{"formula": "CH3CHOH adsorbed on the (0001) surface of ruthenium precovered with 1.3 dmpd per nm²", "case": "1.59 nm² cell, dmpd: 2,4-dimethylpentadienyl", "xc": "RPBE//rev-vdW-DF2", "remark": "the same calculation in rev-vdW-DF2 missed its lab check on clean surfaces; the clean surface's cell may differ in width", "change in adsorption energy relative to the clean surface (positive = weaker binding) [eV]": 0.19}
{"formula": "H2O adsorbed on Mo(110) precovered with 1.1 PhMe per nm²", "case": "periodic surface cell of 1.75 square nanometres", "xc": "r2SCAN+rVV10//rev-vdW-DF2", "remark": "the same calculation in rev-vdW-DF2 missed its lab check on clean surfaces; the clean surface's cell may differ in width", "change in adsorption energy relative to the clean surface (positive = weaker binding) [eV]": 0.07}
{"formula": "O3 adsorbed on Ir(211) precovered with 9.1 O per nm²", "case": "1.09 nm² cell", "xc": "optB88-vdW//rev-vdW-DF2", "remark": "the same calculation in rev-vdW-DF2 missed its lab check on clean surfaces; the layer rearranges into a higher form than its reference, and a lower one may exist; an adsorbed state may be short-lived; it may split as it lands; a stray imaginary mode, so a lower structure may lie near; the layer has a lower arrangement that the search missed; the search may have missed a lower arrangement of the layer", "change in adsorption energy relative to the clean surface (positive = weaker binding) [eV]": 2.43}
{"formula": "Ni(CH2CHCH2)Cp adsorbed on Ni/Si-terminated NiSi(111) precovered with 5.2 Cl per nm²", "case": "periodic surface cell of 1.16 square nanometres", "xc": "RPBE//rev-vdW-DF2", "remark": "the same calculation in rev-vdW-DF2 missed its lab check on clean surfaces; the search may have missed a lower arrangement of the layer; it binds differently on the clean surface", "change in adsorption energy relative to the clean surface (positive = weaker binding) [eV]": 0.85}
{"formula": "TiBr4 on Si-terminated C54 TiSi2(111) with 5.9 preadsorbed I atoms per nm²", "case": "periodic surface cell of 1.36 square nanometres", "xc": "optB88-vdW//rev-vdW-DF2", "remark": "the same calculation in rev-vdW-DF2 missed its lab check on clean surfaces; an adsorbed state may be short-lived; the layer has a lower arrangement that the search missed; it binds differently on the clean surface", "change in adsorption energy relative to the clean surface (positive = weaker binding) [eV]": 0.30}
{"formula": "atomic aluminum adsorbed on rhodium (111) with aluminum preadsorbed at 11.4 atoms/nm²", "case": "periodic surface cell of 1.57 square nanometres", "xc": "rev-vdW-DF2", "remark": "this method missed its lab check on clean surfaces; the surface itself rearranges; the layer has a lower arrangement that the search missed; the search may have missed a lower arrangement of the layer; the clean surface's cell may differ in width", "change in adsorption energy relative to the clean surface (positive = weaker binding) [eV]": 0.23}
{"formula": "adsorbed MoI4 on tetragonal MoSi2(112) (Si termination, 5.6 I/nm² preadsorbed)", "case": "periodic surface cell of 1.24 square nanometres", "xc": "RPBE//rev-vdW-DF2", "remark": "the same calculation in rev-vdW-DF2 missed its lab check on clean surfaces; the surface itself rearranges; an adsorbed state may be short-lived; it may split as it lands; the search may have missed a lower arrangement of the layer; it binds differently on the clean surface", "change in adsorption energy relative to the clean surface (positive = weaker binding) [eV]": 2.04}